Ag2Mn2O3 (space group P43212, no. 96) by DFT-r2SCAN -> maximum atom-resolved spin moment 4.400 μB
Mg3CuO4 (space group Pm-3m, no. 221), at the lattice parameters of Mg3CdO4 by DFT-HSE06 -> maximum atom-resolved spin moment 0.110 μB
V4MoAs3 (space group I4/mcm, no. 140) by DFT-PBE -> maximum atom-resolved spin moment 0.000 μB
Cu2As2O7 (space group C2/m, no. 12) by DFT-HSE06 (remark: not the ground state) -> maximum atom-resolved spin moment 0.778 μB
BiFeO3 (space group C2/m, no. 12) by DFT-r2SCAN (remark: not the ground state) -> maximum atom-resolved spin moment 3.939 μB; vs observed: BiFeO3 (perovskite, R3c): ordered moment 3.7 μB (for Fe, neutron diffraction)
Eu3NbB7 (space group Cmcm, no. 63) by PBE+U -> maximum atom-resolved spin moment 6.650 μB
HfVO4 (space group Pc, no. 7), -3% (001) biaxial strain, out-of-plane dimension fixed by DFT-r2SCAN -> maximum atom-resolved spin moment 0.995 μB, strain energy E_s 34.48 meV atom⁻¹, average of the two in-plane principal stresses (tension taken as positive) -17.89 GPa
FeTaO4 (space group F222, no. 22) by DFT-HSE06 -> maximum atom-resolved spin moment 4.010 μB; vs observed: FeTaO4 (P42/mnm): ordered moment 2.96 μB (for Fe, 77 K)
Mn11NiO16 (space group P2, no. 3) by PBE+U -> maximum atom-resolved spin moment 4.560 μB
Mg3GdP2As (space group P63/mmc, no. 194) by PBE+U -> maximum atom-resolved spin moment 6.880 μB
CaNiV2O7 (space group Pmmn, no. 59) by DFT-r2SCAN -> maximum atom-resolved spin moment 1.740 μB
VCuI2F (space group C2/m, no. 12) by WC (remark: doubtful: differences from other cells or methods may come from unequal k-meshes, smearings or other settings) -> maximum atom-resolved spin moment 2.552 μB